{"formula": "Ba2PdO4", "sg": "Cmmm", "xc": "r²SCAN", "crystal density [g/cc]": 5.433, "⟨d_NN⟩ [Å]": 2.236, "a [Å]": 7.994, "b [Å]": 10.03, "lattice parameter c [Å]": 3.392, "average distance from the Ba site to its 6 nearest neighbors [Å]": 2.645}
{"formula": "As4Te5", "sg": "P21/m", "xc": "rVV10", "crystal density [g/cc]": 5.148, "⟨d_NN⟩ [Å]": 2.648, "a [Å]": 8.065, "b [Å]": 8.651, "lattice parameter c [Å]": 8.843, "lattice angle β of the conventional cell [degrees]": 101.3}
{"formula": "TiVC2", "sg": "R3m", "xc": "r²SCAN", "crystal density [g/cc]": 5.246, "⟨d_NN⟩ [Å]": 2.105, "a [Å]": 2.967, "lattice parameter c [Å]": 15.30, "average distance from the V site to its 6 nearest neighbors [Å]": 2.113}
{"formula": "CuPd2Al4", "sg": "Cmmm", "xc": "r²SCAN", "crystal density [g/cc]": 6.059, "⟨d_NN⟩ [Å]": 2.574, "a [Å]": 6.180, "b [Å]": 8.244, "lattice parameter c [Å]": 4.135, "average distance from the Cu site to its 12 nearest neighbors [Å]": 2.701}
{"formula": "Sr2Mg4Pt2SnPb", "sg": "Amm2", "xc": "r²SCAN", "crystal density [g/cc]": 6.562, "⟨d_NN⟩ [Å]": 2.835, "a [Å]": 6.466, "b [Å]": 6.465, "lattice parameter c [Å]": 11.97, "Sn–neighbour distance averaged over the 5 closest atoms [Å]": 2.895}
{"formula": "MgZnSe2", "sg": "P3m1", "xc": "r²SCAN", "crystal density [g/cc]": 4.201, "⟨d_NN⟩ [Å]": 2.485, "a [Å]": 4.100, "lattice parameter c [Å]": 6.722, "shortest interatomic distance involving Zn [Å]": 2.457}
{"formula": "Mg3Ca", "sg": "Pm-3m", "xc": "GGA-PBEsol", "crystal density [g/cc]": 1.776, "⟨d_NN⟩ [Å]": 3.343, "a [Å]": 4.727, "average distance from the Ca site to its 12 nearest neighbors [Å]": 3.343}
{"formula": "InAl3GaPAs4", "sg": "Cm", "xc": "HSE06", "crystal density [g/cc]": 4.228, "⟨d_NN⟩ [Å]": 2.444, "a [Å]": 13.42, "b [Å]": 4.045, "lattice parameter c [Å]": 9.919, "lattice angle β of the conventional cell [degrees]": 119.6}
{"formula": "NaAuSe", "sg": "F-43m", "xc": "r²SCAN", "crystal density [g/cc]": 7.465, "⟨d_NN⟩ [Å]": 2.785, "a [Å]": 6.431, "average distance from the Au site to its 4 nearest neighbors [Å]": 2.785}
{"formula": "NbV2Zn3", "sg": "C2/m", "xc": "r²SCAN", "crystal density [g/cc]": 7.623, "⟨d_NN⟩ [Å]": 2.635, "a [Å]": 8.812, "b [Å]": 3.769, "lattice parameter c [Å]": 5.496, "lattice angle β of the conventional cell [degrees]": 111.1}
{"formula": "AlCu", "sg": "Cmcm", "xc": "r²SCAN", "crystal density [g/cc]": 5.645, "⟨d_NN⟩ [Å]": 2.473, "a [Å]": 2.830, "b [Å]": 9.431, "lattice parameter c [Å]": 3.991, "average distance from the Al site to its 7 nearest neighbors [Å]": 2.579, "expt.": "AlCu (η, C2/m): density 5.31 g/cm³"}
{"formula": "Rb3ScAl2Sb3H3", "sg": "R3", "xc": "HSE06", "crystal density [g/cc]": 3.504, "⟨d_NN⟩ [Å]": 2.244, "a [Å]": 7.870, "lattice parameter c [Å]": 19.18, "mean shortest distance from Sc to any other atom [Å]": 1.884, "mean shortest distance from Al to any other atom [Å]": 1.652}